First-principles data

1. KNa₂YBr₃Cl₃ in P1: PBEsol KNa₂YCl₆–KNa₂YBr₆ mixing energy (R3 endmembers as reference) 1.658 meV/atom
2. KNa₂YBrCl₅ in P1: LDA (remark: doubtful: it includes the strain energy of another functional's geometry) KNa₂YCl₆–KNa₂YBr₆ mixing energy (R3 endmembers as reference) -1.251 meV/atom
3. KNa₂YBr₅Cl in P1: HSEsol (remark: doubtful: it includes the strain energy of another functional's geometry) KNa₂YCl₆–KNa₂YBr₆ mixing energy (R3 endmembers as reference) -1.385 meV/atom